First-principles data

Crystal, Symmetry, Case, lab value, Method, Result
BaNi₂Ge, R3̄m, -, -, r²SCAN, resistivity ρ at 300 K 19.6 uOhm cm
KReO4, I41/a, "gap: HSE06, wavelength: 589, thickness: 500", -, "r2SCAN with independent particles and HSE06's gap, at 589 nm", refractive index n at 589 nm (below the direct band gap) 1.87; optical birefringence at λ = 589 nm (provided ħω is below the direct bandgap) 0.004
Li₂SnGeO₄, Cm, -, -, PBEsol, E_f -1.78 eV atom⁻¹
Ir₃ZnGa₂, P4/mmm, -, -, "a learned potential, quasi-harmonic to first order, on a structure that the potential relaxed and DFT didn't", thermal expansion coefficient along the c axis at 300 K from a machine-learned potential 9.3 ppm/K
TmNiPdSn, F4̄3m, -, -, "a learned potential, at 300 K with vibrations, on a structure that the potential relaxed and DFT didn't", "finite-temperature volume V at 300 K (MLIP, vibrations included) 17.66 Å³ per atom"
K₃AuC₁₄, P2, -, -, PBEsol, E_f 0.01 eV atom⁻¹
cubic BaSnO3, Pm-3m, -, band gap 3.1 eV (perovskite), HSE06, calculated energy band gap 2.64 eV
RaBrF, P4/nmm, -, -, r²SCAN, E_f -3.37 eV atom⁻¹